DFT results

According to r²SCAN, an O atom (bonded to 1 Ga and 2 Zn; 2.65 Å from the defect) at an O vacancy holding one H (charge +1; as H on metal; the missing O was bonded to 2 In and 2 Zn; nearest metals In at 1.9 Å, Zn at 2.0 Å, Zn at 2.2 Å, In at 3.0 Å and Ga at 3.0 Å) in amorphous In-Ga-Zn oxide (In:Ga:Zn = 1:1:4) (remark: not checked against measurements; a learned potential made the glass; without the cell's charged background, about 0.2 eV higher per unit of positive charge; with the core hole its sign may differ) has an initial-state O 1s core-level binding energy shift relative to the O average in the defect-free film of -0.01 eV and a ΔEB(O 1s, initial state) with respect to the same site in the defect-free cell of 0.22 eV.

According to r²SCAN, an O atom (bonded to 3 In and 1 Zn; to 3 In without the defect; 3.35 Å from the defect) at interstitial H (charge -1; as a hydroxyl; nearest metals Zn at 2.5 Å, Zn at 2.6 Å, Ga at 2.7 Å, In at 2.9 Å and Zn at 3.0 Å) in a-In–Ga–Zn–O with cation ratio In:Ga:Zn = 1:1:2 (remark: not checked against measurements; a learned potential made the glass; metals trap two of the electrons, and in HSE06 such forms are almost never as stable as charge +1; includes a lasting rearrangement of the glass; without the cell's charged background, about 0.2 eV higher per unit of positive charge; with the core hole its sign may differ) has an initial-state O 1s core-level binding energy shift relative to the O average in the defect-free film of 0.19 eV and a ΔEB(O 1s, initial state) with respect to the same site in the defect-free cell of 0.56 eV.

At the r²SCAN level, an O atom (bonded to 2 In and 2 Zn; 3.86 Å from the defect) at two interstitial H from a split H2 (charge 0; as one H on metal and a hydroxyl; the metals nearest to either H are Zn at 1.7 Å, Zn at 1.8 Å, Zn at 2.2 Å, In at 2.6 Å and In at 2.8 Å) in a-In–Ga–Zn–O with cation ratio In:Ga:Zn = 2:1:3 (remark: not checked against measurements; a learned potential made the glass; with the core hole its sign may differ) shows an initial-state O 1s core-level binding energy shift relative to the O average in the defect-free film of 0.23 eV and a ΔEB(O 1s, initial state) with respect to the same site in the defect-free cell of 0.01 eV.

At the r²SCAN level, an O atom (bonded to 2 In and 2 Ga; 3.95 Å from the defect) at interstitial H (charge +1; as a hydroxyl; nearest metals Ga at 2.5 Å, In at 2.7 Å, In at 2.8 Å, Ga at 3.1 Å and In at 3.1 Å) in a-In-Ga-O (cation ratio In:Ga = 2:1) (remark: not checked against measurements; a learned potential made the glass; includes a lasting rearrangement of the glass; without the cell's charged background, about 0.2 eV higher per unit of positive charge; with the core hole its sign may differ) shows an initial-state O 1s core-level binding energy shift relative to the O average in the defect-free film of 0.40 eV and a ΔEB(O 1s, initial state) with respect to the same site in the defect-free cell of -0.08 eV.

At the r²SCAN level, an O atom (bonded to 2 In and 1 Ga; 2.94 Å from the defect) at interstitial H (charge -1; as a hydroxyl; nearest metals Ga at 2.4 Å, In at 2.7 Å, Ga at 2.8 Å, Ga at 3.1 Å and Ga at 3.2 Å) in a-In-Ga-O (cation ratio In:Ga = 1:2) (remark: not checked against measurements; a learned potential made the glass; metals trap two of the electrons, and in HSE06 such forms are almost never as stable as charge +1; includes a lasting rearrangement of the glass; without the cell's charged background, about 0.2 eV higher per unit of positive charge; with the core hole its sign may differ) shows an initial-state O 1s core-level binding energy shift relative to the O average in the defect-free film of 0.08 eV and a ΔEB(O 1s, initial state) with respect to the same site in the defect-free cell of 0.56 eV.

At the r²SCAN level, an O atom (bonded to 2 Ga and 2 Zn; 3.35 Å from the defect) at interstitial H (charge -1; as H on metal; nearest metals Ga at 1.6 Å, Zn at 1.8 Å, Ga at 3.0 Å, Ga at 3.1 Å and Ga at 3.2 Å) in a-Ga-Zn-O (cation ratio Ga:Zn = 2:1) (remark: not checked against measurements; a learned potential made the glass; usually not the lowest form at this charge; includes a lasting rearrangement of the glass; without the cell's charged background, about 0.2 eV higher per unit of positive charge; with the core hole its sign may differ) shows an initial-state O 1s core-level binding energy shift relative to the O average in the defect-free film of 0.29 eV and a ΔEB(O 1s, initial state) with respect to the same site in the defect-free cell of -0.54 eV.

At the r²SCAN level, an O atom (bonded to 1 In, 1 Ga and 1 Zn; 2.67 Å from the defect) at an O vacancy with one H 3.5 Å away (charge -1; as H on metal; the missing O was bonded to 1 In and 2 Ga; the metals nearest to the vacant site are In at 1.5 Å, Ga at 1.7 Å, In at 2.6 Å, Ga at 2.9 Å and Ga at 3.2 Å) in a-In–Ga–Zn–O with cation ratio In:Ga:Zn = 1:2:1 (remark: not checked against measurements; a learned potential made the glass; metals trap two of the electrons, and in HSE06 such forms are almost never as stable as charge +1; without the cell's charged background, about 0.2 eV higher per unit of positive charge; with the core hole its sign may differ) shows an initial-state O 1s core-level binding energy shift relative to the O average in the defect-free film of 0.03 eV and a ΔEB(O 1s, initial state) with respect to the same site in the defect-free cell of -0.06 eV.

According to r²SCAN, an O atom (bonded to 2 In and 2 Zn; 2.60 Å from the defect) at an O vacancy holding one H (charge +1; as H on metal; the missing O was bonded to 3 In and 1 Zn; nearest metals In at 1.8 Å, In at 2.0 Å, Zn at 2.2 Å, In at 2.4 Å and In at 3.4 Å) in amorphous In-Zn oxide (In:Zn = 5:1) (remark: not checked against measurements; a learned potential made the glass; includes a lasting rearrangement of the glass; without the cell's charged background, about 0.2 eV higher per unit of positive charge; with the core hole its sign may differ) has an initial-state O 1s core-level binding energy shift relative to the O average in the defect-free film of 0.62 eV and a ΔEB(O 1s, initial state) with respect to the same site in the defect-free cell of 0.14 eV.

At the r²SCAN level, an O atom (bonded to 3 In and 1 Zn; 3.22 Å from the defect) at interstitial H (charge -1; as a hydroxyl; nearest metals Zn at 2.5 Å, In at 2.6 Å, In at 2.8 Å, In at 2.9 Å and In at 3.3 Å) in a-In–Ga–Zn–O with cation ratio In:Ga:Zn = 10:1:1 (remark: not checked against measurements; a learned potential made the glass; it may ionize in a larger cell; metals trap two of the electrons, and in HSE06 such forms are almost never as stable as charge +1; without the cell's charged background, about 0.2 eV higher per unit of positive charge; with the core hole its sign may differ) shows an initial-state O 1s core-level binding energy shift relative to the O average in the defect-free film of 0.13 eV and a ΔEB(O 1s, initial state) with respect to the same site in the defect-free cell of 0.03 eV.

According to r²SCAN, an O atom (bonded to 3 Ga; 3.56 Å from the defect) at interstitial H (charge -1; as H on metal; nearest metals Ga at 1.7 Å, Ga at 1.9 Å, Ga at 2.7 Å, Ga at 3.3 Å and Ga at 3.4 Å) in a-Ga-Zn-O (cation ratio Ga:Zn = 5:1) (remark: not checked against measurements; a learned potential made the glass; usually not the lowest form at this charge; without the cell's charged background, about 0.2 eV higher per unit of positive charge; with the core hole its sign may differ) has an initial-state O 1s core-level binding energy shift relative to the O average in the defect-free film of -0.04 eV and a ΔEB(O 1s, initial state) with respect to the same site in the defect-free cell of -0.11 eV.

At the r²SCAN level, an O atom (bonded to 3 Ga; 2.69 Å from the defect) at an O vacancy (charge 0; the missing O was bonded to 3 Ga; nearest metals Ga at 1.5 Å, Ga at 1.6 Å, Ga at 2.1 Å, Ga at 3.2 Å and Ga at 3.4 Å) in amorphous Ga2O3 (remark: not checked against measurements; a learned potential made the glass; with the core hole its sign may differ) shows an initial-state O 1s core-level binding energy shift relative to the O average in the defect-free film of -0.42 eV and a ΔEB(O 1s, initial state) with respect to the same site in the defect-free cell of 0.03 eV.

According to r²SCAN, an O atom (bonded to 1 In, 1 Ga and 1 Zn; 3.92 Å from the defect) at an O vacancy (charge 0; the missing O was bonded to 2 In, 1 Ga and 1 Zn; nearest metals Zn at 1.7 Å, Ga at 2.0 Å, In at 2.4 Å, In at 2.6 Å and Ga at 3.2 Å) in a-In–Ga–Zn–O with cation ratio In:Ga:Zn = 4:1:1 (remark: not checked against measurements; a learned potential made the glass; with the core hole its sign may differ) has an initial-state O 1s core-level binding energy shift relative to the O average in the defect-free film of -0.20 eV and a ΔEB(O 1s, initial state) with respect to the same site in the defect-free cell of -0.05 eV.

According to r²SCAN, an O atom (bonded to 2 In and 1 Ga; 2.77 Å from the defect) at an O vacancy with one H 2.1 Å away (charge -1; as H on metal; the missing O was bonded to 1 In and 2 Ga; the metals nearest to the vacant site are Ga at 1.4 Å, In at 1.7 Å, Ga at 2.5 Å, Ga at 3.4 Å and Ga at 3.4 Å) in a-In-Ga-O (cation ratio In:Ga = 1:1) (remark: not checked against measurements; a learned potential made the glass; the structure isn't a minimum in HSE06; metals trap two of the electrons, and in HSE06 such forms are almost never as stable as charge +1; without the cell's charged background, about 0.2 eV higher per unit of positive charge; with the core hole its sign may differ) has an initial-state O 1s core-level binding energy shift relative to the O average in the defect-free film of 0.11 eV and a ΔEB(O 1s, initial state) with respect to the same site in the defect-free cell of -0.42 eV.

According to r²SCAN, an O atom (bonded to 2 In and 2 Zn; 3.65 Å from the defect) at interstitial H (charge -1; as H on metal; nearest metals Zn at 1.7 Å, Zn at 1.9 Å, In at 2.3 Å, Zn at 2.5 Å and Zn at 3.1 Å) in a-In–Ga–Zn–O with cation ratio In:Ga:Zn = 5:1:6 (remark: not checked against measurements; a learned potential made the glass; usually not the lowest form at this charge; includes a lasting rearrangement of the glass; without the cell's charged background, about 0.2 eV higher per unit of positive charge; with the core hole its sign may differ) has an initial-state O 1s core-level binding energy shift relative to the O average in the defect-free film of 0.09 eV and a ΔEB(O 1s, initial state) with respect to the same site in the defect-free cell of 0.17 eV.

At the r²SCAN level, an O atom (bonded to 3 In and 1 Zn; 2.95 Å from the defect) at interstitial H (charge -1; as a hydroxyl; nearest metals Zn at 2.3 Å, Zn at 2.5 Å, In at 2.6 Å, In at 2.6 Å and In at 2.8 Å) in a-In-Zn-O (cation ratio In:Zn = 1:2) (remark: not checked against measurements; a learned potential made the glass; it may ionize in a larger cell; metals trap two of the electrons, and in HSE06 such forms are almost never as stable as charge +1; includes a lasting rearrangement of the glass; without the cell's charged background, about 0.2 eV higher per unit of positive charge; with the core hole its sign may differ) shows an initial-state O 1s core-level binding energy shift relative to the O average in the defect-free film of 0.00 eV and a ΔEB(O 1s, initial state) with respect to the same site in the defect-free cell of 0.17 eV.

According to r²SCAN, an O atom (bonded to 1 In, 1 Ga and 2 Zn; 3.40 Å from the defect) at interstitial H (charge -1; as H on metal; nearest metals In at 1.8 Å, In at 1.9 Å, Zn at 2.7 Å, Zn at 3.0 Å and In at 3.2 Å) in a-In–Ga–Zn–O with cation ratio In:Ga:Zn = 2:1:1 (remark: not checked against measurements; a learned potential made the glass; usually not the lowest form at this charge; without the cell's charged background, about 0.2 eV higher per unit of positive charge; with the core hole its sign may differ) has an initial-state O 1s core-level binding energy shift relative to the O average in the defect-free film of 0.37 eV and a ΔEB(O 1s, initial state) with respect to the same site in the defect-free cell of 0.20 eV.

At the r²SCAN level, an O atom (bonded to 3 Ga; 3.66 Å from the defect) at interstitial H (charge -1; as a hydroxyl; nearest metals Ga at 2.6 Å, Ga at 2.6 Å, Ga at 2.7 Å, Ga at 2.8 Å and Ga at 3.0 Å) in a-In-Ga-O (cation ratio In:Ga = 1:5) (remark: not checked against measurements; a learned potential made the glass; metals trap two of the electrons, and in HSE06 such forms are almost never as stable as charge +1; includes a lasting rearrangement of the glass; without the cell's charged background, about 0.2 eV higher per unit of positive charge; with the core hole its sign may differ) shows an initial-state O 1s core-level binding energy shift relative to the O average in the defect-free film of 0.37 eV and a ΔEB(O 1s, initial state) with respect to the same site in the defect-free cell of -0.41 eV.

According to r²SCAN, an O atom (neighbours Zn at 1.92 Å (which has 4 O), Zn at 2.00 Å (5 O), In at 2.09 Å (5 O), Zn at 2.16 Å (6 O)) in a-In-Zn-O (cation ratio In:Zn = 1:1) (defect-free, quenched sample 6) (remark: not checked against measurements; a learned potential made the glass) has an initial-state O 1s core-level binding energy shift relative to the O average in the defect-free film of -0.29 eV.

At the r²SCAN level, an O atom (bonded to 2 In and 1 Ga; 2.82 Å from the defect) at interstitial H (charge -1; as a hydroxyl; nearest metals Ga at 2.3 Å, In at 2.8 Å, In at 2.8 Å, In at 2.9 Å and Ga at 2.9 Å) in a-In–Ga–Zn–O with cation ratio In:Ga:Zn = 2:3:1 (remark: not checked against measurements; a learned potential made the glass; metals trap two of the electrons, and in HSE06 such forms are almost never as stable as charge +1; includes a lasting rearrangement of the glass; without the cell's charged background, about 0.2 eV higher per unit of positive charge; with the core hole its sign may differ) shows an initial-state O 1s core-level binding energy shift relative to the O average in the defect-free film of -0.26 eV and a ΔEB(O 1s, initial state) with respect to the same site in the defect-free cell of -0.19 eV.

At the r²SCAN level, an O atom (bonded to 2 In and 2 Zn; to 3 In and 1 Zn without the defect; 3.77 Å from the defect) at interstitial H (charge -1; as a hydroxyl; nearest metals Zn at 2.3 Å, Zn at 2.4 Å, Zn at 2.4 Å, In at 2.7 Å and Zn at 2.8 Å) in a-In-Zn-O (cation ratio In:Zn = 1:3) (remark: not checked against measurements; a learned potential made the glass; it may ionize in a larger cell; metals trap two of the electrons, and in HSE06 such forms are almost never as stable as charge +1; includes a lasting rearrangement of the glass; without the cell's charged background, about 0.2 eV higher per unit of positive charge; with the core hole its sign may differ) shows an initial-state O 1s core-level binding energy shift relative to the O average in the defect-free film of -0.20 eV and a ΔEB(O 1s, initial state) with respect to the same site in the defect-free cell of -0.12 eV.

At the r²SCAN level, an O atom (bonded to 3 In; 3.73 Å from the defect) at interstitial H (charge -1; as H on metal; nearest metals In at 1.8 Å, In at 1.9 Å, Ga at 2.8 Å, In at 3.1 Å and In at 3.4 Å) in a-In-Ga-O (cation ratio In:Ga = 3:1) (remark: not checked against measurements; a learned potential made the glass; usually not the lowest form at this charge; without the cell's charged background, about 0.2 eV higher per unit of positive charge; with the core hole its sign may differ) shows an initial-state O 1s core-level binding energy shift relative to the O average in the defect-free film of -0.29 eV and a ΔEB(O 1s, initial state) with respect to the same site in the defect-free cell of -0.05 eV.

According to r²SCAN, an O atom (bonded to 3 Zn; to 4 Zn without the defect; 2.43 Å from the defect) at interstitial H (charge -1; as H on metal; nearest metals Zn at 1.6 Å, Zn at 1.7 Å, Ga at 2.5 Å, Zn at 2.9 Å and Zn at 2.9 Å) in a-Ga-Zn-O (cation ratio Ga:Zn = 1:2) (remark: not checked against measurements; a learned potential made the glass; usually not the lowest form at this charge; includes a lasting rearrangement of the glass; without the cell's charged background, about 0.2 eV higher per unit of positive charge; with the core hole its sign may differ) has an initial-state O 1s core-level binding energy shift relative to the O average in the defect-free film of -0.50 eV and a ΔEB(O 1s, initial state) with respect to the same site in the defect-free cell of -0.58 eV.

At the r²SCAN level, an O atom (bonded to 2 In, 1 Ga and 1 Zn; 3.39 Å from the defect) at an O vacancy with one H 3.2 Å away (charge -1; as H on metal; the missing O was bonded to 1 In, 1 Ga and 2 Zn; the metals nearest to the vacant site are Ga at 1.5 Å, In at 1.9 Å, Zn at 2.2 Å, In at 3.0 Å and In at 3.6 Å) in a-In–Ga–Zn–O with cation ratio In:Ga:Zn = 2:1:2 (remark: not checked against measurements; a learned potential made the glass; metals trap two of the electrons, and in HSE06 such forms are almost never as stable as charge +1; without the cell's charged background, about 0.2 eV higher per unit of positive charge; with the core hole its sign may differ) shows an initial-state O 1s core-level binding energy shift relative to the O average in the defect-free film of 0.24 eV and a ΔEB(O 1s, initial state) with respect to the same site in the defect-free cell of 0.29 eV.

At the r²SCAN level, an O atom (bonded to 2 In and 1 Ga; 3.60 Å from the defect) at interstitial H (charge -1; as H on metal; nearest metals In at 1.8 Å, In at 1.9 Å, In at 3.1 Å, In at 3.3 Å and Ga at 3.4 Å) in a-In–Ga–Zn–O with cation ratio In:Ga:Zn = 3:1:1 (remark: not checked against measurements; a learned potential made the glass; usually not the lowest form at this charge; without the cell's charged background, about 0.2 eV higher per unit of positive charge; with the core hole its sign may differ) shows an initial-state O 1s core-level binding energy shift relative to the O average in the defect-free film of -0.18 eV and a ΔEB(O 1s, initial state) with respect to the same site in the defect-free cell of -0.01 eV.

According to r²SCAN, an O atom (neighbours Zn at 1.97 Å (which has 4 O), In at 2.15 Å (4 O), In at 2.22 Å (6 O), In at 2.34 Å (6 O); 2.69 Å from the defect) at an O vacancy (charge +2; the missing O was bonded to 3 In; nearest metals In at 2.0 Å, In at 2.5 Å, In at 3.4 Å, In at 3.5 Å and In at 3.7 Å) in a-In-Zn-O (cation ratio In:Zn = 2:1) (remark: not checked against measurements; a learned potential made the glass; without the cell's charged background, about 0.2 eV higher per unit of positive charge; with the core hole its sign may differ) has an initial-state O 1s core-level binding energy shift relative to the O average in the defect-free film of 0.45 eV and a ΔEB(O 1s, initial state) with respect to the same site in the defect-free cell of 0.65 eV.

According to r²SCAN, an O atom (bonded to 1 Ga and 2 Zn; 3.92 Å from the defect) at interstitial H (charge +1; as a hydroxyl; nearest metals Zn at 2.3 Å, Zn at 2.3 Å, Zn at 2.5 Å, Zn at 2.6 Å and Zn at 2.6 Å) in amorphous Ga-Zn oxide (Ga:Zn = 1:5) (remark: not checked against measurements; a learned potential made the glass; without the cell's charged background, about 0.2 eV higher per unit of positive charge; with the core hole its sign may differ) has an initial-state O 1s core-level binding energy shift relative to the O average in the defect-free film of -0.20 eV and a ΔEB(O 1s, initial state) with respect to the same site in the defect-free cell of 0.05 eV.

According to r²SCAN, an O atom (neighbours Ga at 1.86 Å (which has 4 O), In at 2.11 Å (5 O), In at 2.11 Å (5 O); 2.7 Å from the defect) at an O vacancy holding two H (charge 0; as two H on metals; the missing O was bonded to 2 In, 1 Ga and 1 Zn; nearest metals In at 2.0 Å, Ga at 2.3 Å, Zn at 2.6 Å, In at 2.6 Å and Zn at 3.5 Å) in amorphous InGaZnO4 of low density (4.75 g/cm³) (remark: not checked against measurements; a learned potential made the glass; includes a lasting rearrangement of the glass; with the core hole its sign may differ) has an initial-state O 1s core-level binding energy shift relative to the O average in the defect-free film of 0.13 eV and a ΔEB(O 1s, initial state) with respect to the same site in the defect-free cell of -0.46 eV.

At the r²SCAN level, an O atom (bonded to 1 Ga and 3 Zn; 3.71 Å from the defect) at interstitial H (charge +1; as a hydroxyl; nearest metals Ga at 2.3 Å, Zn at 2.4 Å, Zn at 2.4 Å, Ga at 2.7 Å and Zn at 2.7 Å) in amorphous In-Ga-Zn oxide (In:Ga:Zn = 1:3:2) (remark: not checked against measurements; a learned potential made the glass; without the cell's charged background, about 0.2 eV higher per unit of positive charge; with the core hole its sign may differ) shows an initial-state O 1s core-level binding energy shift relative to the O average in the defect-free film of 0.57 eV and a ΔEB(O 1s, initial state) with respect to the same site in the defect-free cell of 0.16 eV.

At the r²SCAN level, an O atom (bonded to 1 In and 2 Ga; 3.05 Å from the defect) at interstitial H (charge -1; as H on metal; nearest metals In at 1.8 Å, In at 3.0 Å, Ga at 3.1 Å, Ga at 3.2 Å and Ga at 3.2 Å) in amorphous In-Ga-Zn oxide (In:Ga:Zn = 1:4:1) (remark: not checked against measurements; a learned potential made the glass; usually not the lowest form at this charge; includes a lasting rearrangement of the glass; without the cell's charged background, about 0.2 eV higher per unit of positive charge; with the core hole its sign may differ) shows an initial-state O 1s core-level binding energy shift relative to the O average in the defect-free film of 0.07 eV and a ΔEB(O 1s, initial state) with respect to the same site in the defect-free cell of 0.13 eV.

According to r²SCAN, an O atom (bonded to 4 In; 3.46 Å from the defect) at interstitial H (charge +1; as a hydroxyl; nearest metals In at 2.6 Å, In at 2.7 Å, In at 2.7 Å, Ga at 2.8 Å and In at 3.0 Å) in a-In–Ga–Zn–O with cation ratio In:Ga:Zn = 3:2:1 (remark: not checked against measurements; a learned potential made the glass; without the cell's charged background, about 0.2 eV higher per unit of positive charge; with the core hole its sign may differ) has an initial-state O 1s core-level binding energy shift relative to the O average in the defect-free film of 0.21 eV and a ΔEB(O 1s, initial state) with respect to the same site in the defect-free cell of -0.27 eV.

According to r²SCAN, an O atom (bonded to 1 In and 3 Zn; 3.17 Å from the defect) at interstitial H (charge +1; as a hydroxyl; nearest metals Zn at 2.3 Å, Zn at 2.4 Å, Zn at 2.8 Å, Zn at 2.8 Å and Zn at 2.8 Å) in a-In-Zn-O (cation ratio In:Zn = 1:5) (remark: not checked against measurements; a learned potential made the glass; without the cell's charged background, about 0.2 eV higher per unit of positive charge; with the core hole its sign may differ) has an initial-state O 1s core-level binding energy shift relative to the O average in the defect-free film of 0.17 eV and a ΔEB(O 1s, initial state) with respect to the same site in the defect-free cell of 0.42 eV.

According to r²SCAN, an O atom (bonded to 3 Ga; 3.87 Å from the defect) at an O vacancy holding two H (charge +2; as one H on metal and a hydroxyl; the missing O was bonded to 1 Ga and 3 Zn; nearest metals Ga at 1.6 Å, Zn at 2.1 Å, Zn at 2.1 Å, Zn at 2.6 Å and In at 3.4 Å) in amorphous In-Ga-Zn oxide (In:Ga:Zn = 1:3:6) (remark: not checked against measurements; a learned potential made the glass; without the cell's charged background, about 0.2 eV higher per unit of positive charge; with the core hole its sign may differ) has an initial-state O 1s core-level binding energy shift relative to the O average in the defect-free film of 0.77 eV and a ΔEB(O 1s, initial state) with respect to the same site in the defect-free cell of 0.53 eV.